Simulation summary

| compound | symmetry | system | method | remark | net spin moment of the cell [μB] | largest spin moment on one atom [μB] |
|---|---|---|---|---|---|---|
| FeGa3 | P42/mnm | Mg substituting for Ga (3-fold site), 1 in 24 | vdW-DF-cx | - | 1 | 0.530 |
| Cd6Zn2S2AsSe5 | Pm | closely spaced impurity pair | PBEsol0 | doubtful: the k-mesh, or the interpolation on it, may be too coarse | 0.500 | 0.071 |
| GdNbO4 | C2/c | Zr substituting for Nb, 1 in 4 | PBEsol | - | 27 | 6.851 |
| PbC4O4 | I41/amd | neutral O self-interstitial, periodic cell with 36 atoms | LDA | - | 2 | 1.573 |
| Mg2Cd3Se2Te3 | I-4m2 | Na replacing Mg, 1 out of 6 | HSE06 | doubtful | 0.000 | 0.099 |
| YScCu2O4 | P-3m1 | Cl replacing O (site 2 of 2), 1 out of 16 | PBEsol+U | - | 1 | 0.135 |
| Ba2MgB2O6 | R-3m | Si substituting for B, 12.5% Si | PBEsol | - | 0.999 | 0.174 |
| CdSnZnO3 | P21/m | Cu replacing Zn, 1 out of 4 | rVV10 | - | 1 | 0.552 |